compound	space group	system	method	remark	mean phonon-defect scattering rate τ⁻¹ at 2 THz from the force-constant perturbation VK alone [ns⁻¹]	mean phonon-defect scattering rate τ⁻¹ at 3 THz from the force-constant perturbation VK alone [ns⁻¹]	mean phonon-defect scattering rate τ⁻¹ at 4 THz from the force-constant perturbation VK alone [ns⁻¹]	mean phonon-defect scattering rate τ⁻¹ at 6 THz from the force-constant perturbation VK alone [ns⁻¹]	mean phonon-defect scattering rate τ⁻¹ at 8 THz from the force-constant perturbation VK alone [ns⁻¹]	mean phonon-defect scattering rate τ⁻¹ at 12 THz from the force-constant perturbation VK alone [ns⁻¹]
4H-SiC	P63mc	P_i, 4H polytype, +1 charge state, defect concentration 1×10²⁰ cm⁻³, free-carrier scattering neglected	r²SCAN + T-matrix and Boltzmann transport	this method missed its lab check on dopants that give free carriers; the defect's scattering is probably a little low	0.86	5.7	26	190	180	150